Calculated properties

According to r2SCAN + T-matrix and Boltzmann transport, a lead-for-zinc substitution (Pb$_{Zn}$) in ZnInGaO$_{4}$ (R3m, rhombohedral) (ordered host, 1×10²⁰ defects per cm³ in charge state +2, at 300 K, within the RTA, excluding free-carrier scattering) (remark: this method missed its lab check on dopants that give free carriers; the defect's scattering is probably a little low; the real, disordered material conducts heat much less well) has a ν at 50% cumulative κ$_{L}$ of 1.3 THz and a phonon mean free path ℓ at which the normalised accumulated κ is 50% of 200 nm. At the HSE06 (partly with r2SCAN force constants) + T-matrix and Boltzmann transport level, a tin-for-carbon substitution (Sn$_{C}$) in zincblende SiC (RTA at 300 K, q = +3, S = 3/2, n$_{def}$ = 1×10²⁰ cm⁻³, without phonon–carrier scattering) (remark: the same calculation in r2SCAN missed its lab check on dopants that give free carriers; the defect's scattering is probably a little low; leaves out scattering by the defect's spin or reorientation; may not be converged in the phonon mesh; from a small supercell, whose images affect the defect strongly) shows a ν at 50% cumulative κ$_{L}$ of 4.4 THz and a phonon mean free path ℓ at which the normalised accumulated κ is 50% of 240 nm. At the r2SCAN + T-matrix and Boltzmann transport level, an iridium-for-gallium substitution (Ir$_{Ga}$) in zincblende GaAs (F$\bar{4}$3m, cubic) (charge state 0, defect concentration 1×10²⁰ cm⁻³, T = 300 K, within the RTA) (remark: this method missed its lab check; rough, as its electronic state depends on the k-points; rough, as its distortion may be an artifact of one k-point) shows a ν at 50% cumulative κ$_{L}$ of 2.5 THz and a phonon mean free path ℓ at which the normalised accumulated κ is 50% of 45 nm.